Simulation summary

At the HSE level, orthorhombic Ti-Nb-Pb compound TiNb6Pb (Amm2) shows a calculated VBM–CBM gap of 0.00 eV.

At the mBJ level, rhombohedral indium lead zirconium oxide In2PbZrO6 (R3) shows an electron band mass of 1.25 m₀.